Calculated properties

Within r2SCAN+U, a chemically disordered alloy of Ni$_{0.75}$Zn$_{0.25}$TiO$_3$ in R$\bar{3}$ is found to have a heat of formation of -2.53 eV atom⁻¹.
C17H17O5P in P21 was studied in r2SCAN+rVV10, where its heat of formation equals -0.30 eV atom⁻¹.
Within r2SCAN+rVV10, Ba$_2$RuIrSi$_2$ in P$\bar{4}$m2 is found to have a heat of formation of -0.73 eV atom⁻¹.
BaMo$_2$(PO$_4$)$_3$ in R$\bar{3}$c was studied in DFT-r2SCAN, where its heat of formation equals -2.44 eV atom⁻¹.
In2RuI8 in C2/m was studied in r2SCAN+rVV10, where its heat of formation equals -0.43 eV atom⁻¹.
Within DFT-r2SCAN, scandium sulfate in R$\bar{3}$c is found to have a heat of formation of -2.25 eV atom⁻¹. Experiment gives Sc2(SO4)3 (R-3) a formation enthalpy of -881 kcal/mol (298 K, solution calorimetry).
Within DFT-r2SCAN, a chemically disordered alloy of Ag$_{0.746}$Al$_{0.254}$ in Fm$\bar{3}$m is found to have a heat of formation of -0.02 eV atom⁻¹.
Within r2SCAN+rVV10, Ba$_2$NiZn in Amm2 is found to have a heat of formation of -0.03 eV atom⁻¹.
Within DFT-r2SCAN, a chemically disordered alloy of Ca$_2$Ga$_{1.786}$Al$_{0.214}$O$_5$ in Ima2 is found to have a heat of formation of -2.71 eV atom⁻¹.
Pd$_3$Te$_4$ in C2/m was studied in DFT-r2SCAN, where its heat of formation equals -0.34 eV atom⁻¹.
A chemically disordered alloy of Cu$_2$CdSn$_{0.25}$Ge$_{0.75}$Se$_4$ in I$\bar{4}$2m was studied in DFT-r2SCAN, where its heat of formation equals -0.42 eV atom⁻¹.
A chemically disordered alloy of Sn$_{0.619}$Zr$_{0.381}$O$_2$ in P4$_2$/mnm was studied in DFT-r2SCAN, where its heat of formation equals -2.54 eV atom⁻¹.